First-principles data

Task: estimate the ωB97M-V//ωB97X-D3(BJ) result for gaseous Si(OMe)3(OtBu) (name: (tert-butoxy)trimethoxysilane).
Answer: cation relaxation energy (E_relaxed − E_neutral geometry) -0.85 eV

Q: What does ωB97M-V//ωB97X-D3(BJ) give for gaseous TeH(CF3) (name: hydrido(trifluoromethyl)tellurium)?
A: The cation relaxation energy (E_relaxed − E_neutral geometry) is -0.15 eV.

Q: What does ωB97M-V//ωB97X-D3(BJ) give for gaseous WS2 (name: tungsten disulfide) (remark: a ground state's spin is unsure)?
A: The cation relaxation energy (E_relaxed − E_neutral geometry) is -0.18 eV and the anion relaxation energy (E_relaxed − E_neutral geometry) is -0.34 eV.

Q: What does ωB97M-V//ωB97X-D3(BJ) give for gaseous Ta(NtBu)(NH2)3 (name: triamido(tert-butylimido)tantalum)?
A: The cation relaxation energy (E_relaxed − E_neutral geometry) is -0.76 eV.

Task: estimate the ωB97M-V//ωB97X-D3(BJ) result for gaseous AlCl(NEt2) (name: chloro(diethylamido)aluminium).
Answer: cation relaxation energy (E_relaxed − E_neutral geometry) -1.36 eV and anion relaxation energy (E_relaxed − E_neutral geometry) -0.60 eV

Task: estimate the ωB97M-V//ωB97X-D3(BJ) result for gaseous C2F4 (name: tetrafluoroethylene).
Answer: cation relaxation energy (E_relaxed − E_neutral geometry) -0.60 eV

Task: estimate the ωB97M-V//ωB97X-D3(BJ) result for gaseous WF5(OH) (name: pentafluoro(hydroxo)tungsten).
Answer: cation relaxation energy (E_relaxed − E_neutral geometry) -1.86 eV and anion relaxation energy (E_relaxed − E_neutral geometry) -0.72 eV

Q: What does ωB97M-V//ωB97X-D3(BJ) give for gaseous Mn(OAc) (name: (acetato)manganese)?
A: The cation relaxation energy (E_relaxed − E_neutral geometry) is -0.25 eV and the anion relaxation energy (E_relaxed − E_neutral geometry) is -0.09 eV.

Task: estimate the ωB97M-V//ωB97X-D3(BJ) result for gaseous Co(NO) (name: nitrosylcobalt) (remark: a ground state's spin is unsure; spin-contaminated; lacks the spin-orbit correction; a species has a lower electronic state than the one used; not a one-electron transition, so may not be a spectrum's first strong band).
Answer: cation relaxation energy (E_relaxed − E_neutral geometry) -0.95 eV

Task: estimate the ωB97M-V//ωB97X-D3(BJ) result for gaseous Mo(CF3)F5 (name: pentafluoro(trifluoromethyl)molybdenum).
Answer: change in cation energy upon geometry optimization from the neutral structure (cation rearranges) -3.96 eV and anion relaxation energy (E_relaxed − E_neutral geometry) -0.74 eV

Q: What does ωB97M-V//ωB97X-D3(BJ) give for gaseous Ti(OMe)4 (name: tetramethoxotitanium)?
A: The cation relaxation energy (E_relaxed − E_neutral geometry) is -0.88 eV.

Q: What does ωB97M-V//ωB97X-D3(BJ) give for gaseous ZnMe(hmds) (name: (bis(trimethylsilyl)amido)(methyl)zinc)?
A: The cation relaxation energy (E_relaxed − E_neutral geometry) is -0.47 eV.

Task: estimate the ωB97M-V//ωB97X-D3(BJ) result for gaseous BaH (name: barium monohydride).
Answer: cation relaxation energy (E_relaxed − E_neutral geometry) -0.03 eV and anion relaxation energy (E_relaxed − E_neutral geometry) -0.03 eV

Task: estimate the ωB97M-V//ωB97X-D3(BJ) result for gaseous SiOBr2 (name: dibromooxosilicon).
Answer: cation relaxation energy (E_relaxed − E_neutral geometry) -0.53 eV and anion relaxation energy (E_relaxed − E_neutral geometry) -1.34 eV

Task: estimate the ωB97M-V//ωB97X-D3(BJ) result for gaseous SiCl2(NH2)2 (name: diaminodichlorosilane).
Answer: cation relaxation energy (E_relaxed − E_neutral geometry) -0.89 eV

Task: estimate the ωB97M-V//ωB97X-D3(BJ) result for gaseous In(OSiH3) (name: (siloxo)indium).
Answer: cation relaxation energy (E_relaxed − E_neutral geometry) -0.51 eV and anion relaxation energy (E_relaxed − E_neutral geometry) -0.12 eV